quartz (SiO₂) (space group P3₂21, #154), O vacancy neighboring substitutional Sn on the Si site, μ_tot(q = -1) = 1 μB, μ_tot(q = -2) = 0 μB; HISS (remark: the same atoms are lower as another defect; such barriers missed their lab check, and real ones can be far lower); electron capture barrier Eb (classical, CCD, initial charge state q = -1) 0.03 eV; electron capture barrier from Marcus theory (initial charge state -1) 0.03 eV
As + Cs system (two neutral atoms in free space), lowest state identified, negative values mean the cesium end is negative; scalar-relativistic r2SCAN; μ(R = 0.7 Å) 0.43 D; μ(R = 0.8 Å) 0.71 D; μ(R = 0.9 Å) 1.57 D; μ(R = 1 Å) 2.30 D; μ(R = 1.1 Å) 2.73 D; μ(R = 1.2 Å) 3.01 D
zb-AlN:Be,Si with Be on 12.5% and Si on 12.5% of cation sites, 0 GPa, Al₃₆Be₆Si₆N₄₈ quasirandom supercell, single configuration; DFT (LDA) (remark: not checked against measurements); lattice parameter a 4.271 Å
reaction HCl* + O* → OH* + Cl* on Rh(111); RPBE//rev-vdW-DF2 (remark: not checked against measurements); ΔE of reaction with adsorbates at infinite separation -0.99 eV
one H2 molecule on free-standing graphene with a six-atom hole (one ring); HSE06-D3(BJ) on r2SCAN+rVV10 geometries (remark: r2SCAN+rVV10 missed its lab check on the few such cases measured; one such state, which may not be the lowest); energy relative to the free gas (dissociated and chemisorbed) -5.47 eV
a-In–Ga–Zn–O with cation ratio In:Ga:Zn = 1:4:1, Ga atom (neighbours O at 1.90, 1.94, 1.99 and 2.03 Å; nearest metal In at 3.03 Å; 1.85 Å from the defect) with the most spin in its sphere at an O vacancy (charge +1; the missing O was bonded to 2 Ga; nearest metals Ga at 1.9 Å, Ga at 2.4 Å, Zn at 2.7 Å, Ga at 2.9 Å and Zn at 3.0 Å); DFT (r2SCAN) (remark: not checked against measurements; a learned potential made the glass; this method's Ga and In couplings were 30 to 70% too small in two measured radicals; the isotropic part lacks core polarization; this form is never the stable one in HSE06); ⁶⁹Ga Fermi-contact hyperfine constant 2421 MHz; gallium-69 principal hyperfine value of least magnitude 2362 MHz; principal value of A(⁶⁹Ga) with the second-largest magnitude 2364 MHz; ⁶⁹Ga hyperfine coupling Azz (largest-magnitude principal value) 2536 MHz
CHNH₂* on the Ni-terminated δ-Ni₂Si(100) surface (axes b < a < c); RPBE//rev-vdW-DF2 (remark: the same calculation in rev-vdW-DF2 missed its lab check); formation energy (gas-phase references: CH₄, NH₃, H₂) 1.87 eV
hydrogen interstitial defect in a-Ga-Zn-O, Ga/Zn = 5/1, -1 charge, hydroxyl H on an O linked to Ga at 1.94, 2.03 Å and Zn at 2.10 Å, next O at 1.48 Å from H; DFT (r2SCAN) (remark: a learned potential made the glass; this method's wavenumbers just missed their lab check); ν_O-H (harmonic) 2634 cm-1; d(O–H) 1.019 Å; Bader net charge on hydrogen 0.64 e
H2O adsorbed on hydroxylated monoclinic ZrO2(001), with 7.5 bridging OH per nm², coverage 0.93 per nm², intact; r2SCAN+rVV10 (remark: not checked against measurements); adsorption energy E_ads (negative = exothermic) -0.94 eV
Si(100)-(2×1) with H-Si-Si-H surface dimers (one H per dimer atom), reaction [C4H9O3P]H* + MoCl5 → [C4H9O3P]MoCl4* + HCl at a full inhibitor layer of butylphosphonic acid (bound by BuPO3H2 + H* → PC4H10O3* + H2; 5.1 per nm²), less one molecule per cell,, 1.18 nm² periodic slab model; optB88-vdW//r2SCAN+rVV10 (remark: not checked against measurements); reaction energy from the separated reactants to the separated products 0.13 eV
dissociation of IrBr(CO)₃ into Ir(CO)₃ and Br in the gas phase; B2GP-PLYP-D3(BJ)//ωB97X-D3(BJ) (remark: not checked against measurements); bond cleavage energy at 0 K 3.54 eV
amorphous In-Ga-Zn oxide (In:Ga:Zn = 1:1:4), Zn atom (bonded to 4 O; 2.87 Å from the defect) at an O vacancy holding two H (charge +2; as one H on metal and a hydroxyl; the missing O was bonded to 1 Ga and 2 Zn; nearest metals Ga at 1.8 Å, Zn at 1.9 Å, Zn at 2.9 Å, Ga at 3.3 Å and Zn at 3.4 Å); DFT (r2SCAN) (remark: not checked against measurements; a learned potential made the glass; without the cell's charged background, about 0.2 eV higher per unit of positive charge; with the core hole its sign may differ); Zn 1s BE shift (initial state only) vs. mean Zn BE of the defect-free film 0.59 eV; initial-state Zn 1s core-level shift (CLS) from the same atom's binding energy in the pristine structure 0.68 eV
transition state for the gas-phase silylation reaction InF₃ + SiH₄ → In(SiH₃)F₂ + HF, singlet reaction channel; ωB97X-D3(BJ); length of the breaking In–F bond 2.12 Å; breaking-bond In-F MBO 0.46; length of the breaking H–Si bond 1.82 Å; breaking-bond H-Si MBO 0.43; d(In–Si) of the forming bond 2.72 Å; Mayer bond order of the forming In-Si bond 0.54
atomic silicon adsorbed on the Si-terminated (110) surface of Pt₂Si in the I4/mmm structure, bulk-terminated, minimum-surface-energy termination; RPBE (remark: not checked against measurements); effective energy of formation at 300 °C with respect to the bulk stoichiometric crystal 1.59 eV
AlH₃* → AlH₂* + H* on the Al-terminated RuAl(100) surface; rev-vdW-DF2 (remark: this method puts whole depositions too far uphill); ΔE of reaction with adsorbates at infinite separation 0.36 eV
Al(CH₃)₂BrCl* → Al(CH₃)₂Cl* + Br* on the Al-terminated Al₃Ta(110) surface; RPBE//rev-vdW-DF2; activation energy from the adsorbed reactant 0.60 eV
a shorted capacitor of tetragonal (P4mm) BaTiO3 (001) between V(001) electrodes, 17 cation planes thick, ending in TiO2, bcc V strained to fit the film, abrupt single-domain model; PBEsol with a finer k-mesh on r2SCAN+rVV10 geometries (remark: the same calculation in r2SCAN+rVV10 missed its lab check; the electrode is strained by up to 5.9%; carriers spilled into the film in r2SCAN+rVV10, so barriers and fields reflect a pinned band edge, not the interface; includes any change in the interface's bonding); n-type Schottky barrier for P away from the electrode relative to P toward it 0.20 eV
the gas-phase reaction CH3C(O)OH + cyclo[OSiH2OSiH2] → CH3C(O)OSiH2OSiH2OH, second reactant: a molecular model of a siloxane ring of two Si; surface modeled: silica; r2SCAN-D4//ωB97X-D3(BJ) (remark: not checked against measurements); molar reaction enthalpy ΔrH at T = 298 K -135.3 kJ mol⁻¹
clean Si0.25Ge0.75(001)-2×1, band of the umbrella of SiH3 bonded to Si (one mode per cell) at the reacting site after the step SiH4(g) → SiH3* + H* (at the two atoms of one dimer (bare Si and bare Si)), slab model with a cell area of 2.5 nm²; rev-vdW-DF2 (remark: not checked against measurements; the product may have lower forms); IR intensity per cell with the field normal to the surface 110 km/mol
the reaction MoO2Cl2* + Si* → MoO2Cl* + SiCl* on Mo(110) precovered with 10.7 Si per nm², 1.12 nm² cell; optB88-vdW//rev-vdW-DF2 (remark: the same calculation in rev-vdW-DF2 missed its lab check on clean surfaces' barriers; an adsorbed state may be short-lived; the surface itself rearranges); Ea relative to separately adsorbed reactants 0.83 eV
β-Si₃N₄, substitutional Pd on the Si site, lowest-energy configuration for each charge state; DFT (r2SCAN) (remark: the spin is unsure; the supercell may bias an open shell's anisotropy; not checked against measurements); slope of defect formation energy vs. (001) biaxial tensile strain, charge state -1, Fermi level at VBM -273 meV/%; strain derivative of the defect formation energy for uniaxial stress along [100] (tensile strain positive), charge state -1, EF at the VBM, minimum over defect orientations -128 meV/%; max. dE_f/dε over orientations (uniaxial stress ∥ [100], tensile ε > 0, q = -1, EF = E_VBM) -35 meV/%
Ir on Pt's site beside a vacancy of S in free-standing monolayer 1T-PtS2; dielectric-dependent range-separated hybrid r2SCAN (remark: such values missed their lab check); (0/+1) donor level above the valence band 0.65 eV; (0/+1) donor level below the conduction band 2.52 eV; (+1/0) transition level referenced to vacuum -6.62 eV; (-1/0) acceptor level above the valence band 1.76 eV; (-1/0) acceptor level below the conduction band 1.40 eV; (0/-1) transition level referenced to vacuum -5.51 eV
the reaction SiCl2F* → SiClF* + Cl* on Si-terminated CoSi2(111); harmonic transition-state theory on optB88-vdW//rev-vdW-DF2 (remark: the same calculation in rev-vdW-DF2 missed its lab check on barriers); base-10 logarithm of the forward reaction rate constant in s⁻¹ at 200 °C 8.7; base-10 logarithm of the forward reaction rate constant in s⁻¹ at 300 °C 9.4; base-10 logarithm of the forward reaction rate constant in s⁻¹ at 400 °C 9.9; log10 of the reverse rate coefficient in s⁻¹ per surface site at 300 °C, for unit coverages of the reacting species 11.4
amorphous InGaZnO4 of low density (5.53 g/cm³), O atom (bonded to 1 In, 1 Ga and 2 Zn at 1.91 to 2.09 Å), defect-free, quenched sample 4; DFT (r2SCAN) (remark: such values missed their lab check; a learned potential made the glass); ¹⁷O quadrupole coupling constant (C_Q) 2.35 MHz; EFG tensor asymmetry 0.29